Crystal & Space group & Method & Elastic Debye temperature θ$_D$ [K] \\
\hline
HfPtCu2 & P4/mmm & PBEsol & 210.4 \\